| formula | symmetry | system | method | remark | total arsenic spin population [electrons] | total hafnium spin population [electrons] | total oxygen spin population [electrons] | total silicon spin population [electrons] |
|---|---|---|---|---|---|---|---|---|
| alpha-quartz silicon(IV) oxide | No. 154 | defect pair of hafnium at the silicon position and arsenic at the silicon position, defect charge 0, electron spin 1/2, point symmetry ~C1 | r2SCAN on HSE06 geometries | this charge is never the stable one | 0.42 | 0.00 | 0.56 | 0.02 |